Simulation summary

[GGA-PBE] orthorhombic ordered Mg0.8Cd0.2O (space group Immm), (010) surface, film 8.8 angstroms in thickness: calculated min. direct gap = 2.143 eV